DFT results

Q: What does EAM (force field) give for NiAg7 (I4/mmm)?
A: The lowest optical phonon at the zone centre (negative if imaginary) is 81.30 cm⁻¹.

Q: What does DFT-PBEsol give for ordered TaPdAl0.5In0.5 (P-4m2)?
A: The lowest optical phonon at the zone centre (negative if imaginary) is 107.6 cm⁻¹.

Task: estimate the DFT-PBEsol result for Eu2Pd2Ag (C2/c).
Answer: lowest optical phonon at the zone centre (negative if imaginary) 58.14 cm⁻¹

Q: What does PET-OMat-S (machine-learned potential) give for Zr2IrCo (P4/mmm)?
A: The lowest optical phonon at the zone centre (negative if imaginary) is 89.75 cm⁻¹.

Task: estimate the DFT-PBEsol result for Ca2LuNi7P3 (I-4m2).
Answer: lowest optical phonon at the zone centre (negative if imaginary) 77.43 cm⁻¹

Q: What does SevenNet-l3i5 (machine-learned potential) give for RbKSc2P2O (I4mm)?
A: The lowest optical phonon at the zone centre (negative if imaginary) is 66.75 cm⁻¹.

Task: estimate the GAM result for ordered In0.5Al0.5Sb0.25As0.75 (P3m1).
Answer: lowest optical phonon at the zone centre (negative if imaginary) 36.88 cm⁻¹

Task: estimate the DFT-HSE06 result for CaCu2Al (R-3m).
Answer: lowest optical phonon at the zone centre (negative if imaginary) 111.8 cm⁻¹

Task: estimate the vdW-DF3-opt1 result for AuPbSeF (P4/nmm).
Answer: lowest optical phonon at the zone centre (negative if imaginary) -72.15 cm⁻¹

Q: What does r2SCAN+rVV10 give for C12H20CoN2O12 (C2/m) (at 0.5 GPa) (remark: doubtful: it relaxed to a cell whose proportions differ from the given one's by over 8%)?
A: The lowest optical phonon at the zone centre (negative if imaginary) is -313.5 cm⁻¹.

Q: What does BEEF-vdW give for AuBe5-type UNi5?
A: The lowest optical phonon at the zone centre (negative if imaginary) is 87.21 cm⁻¹.

Task: estimate the SevenNet-0 (machine-learned potential) result for ScPd8 (I4/mmm).
Answer: lowest optical phonon at the zone centre (negative if imaginary) 82.31 cm⁻¹

Q: What does SevenNet-0 (machine-learned potential) give for Sr2Pd4ZnPb3 (P-4m2)?
A: The lowest optical phonon at the zone centre (negative if imaginary) is -38.51 cm⁻¹.

Task: estimate the DFT-r2SCAN result for Co2NiSn (P4/mmm) (on the lattice of Co2NiGa).
Answer: lowest optical phonon at the zone centre (negative if imaginary) 169.0 cm⁻¹

Q: What does PET-OMat-S (machine-learned potential) give for CoGeNi2Si4 (Pmm2)?
A: The lowest optical phonon at the zone centre (negative if imaginary) is -54.13 cm⁻¹.

Task: estimate the PET-MAD-S 1.6 (machine-learned potential) result for Cs2ScAgH6 (Fm-3m).
Answer: lowest optical phonon at the zone centre (negative if imaginary) -37.22 cm⁻¹